When an O atom (bonded to 1 In and 2 Ga; 3.23 Å from the defect) at an O vacancy holding one H (charge +1; as H on metal; the missing O was bonded to 2 In and 1 Zn; nearest metals In at 2.0 Å, In at 2.2 Å, Zn at 2.6 Å, Ga at 3.4 Å and Ga at 3.6 Å) in InGaZnO4 with an amorphous structure is calculated with HSE06 on r²SCAN geometries (remark: such values missed their lab check; a learned potential made the glass; includes a lasting rearrangement of the glass), the ¹⁷O NMR quadrupolar coupling parameter C_Q is 5.63 MHz.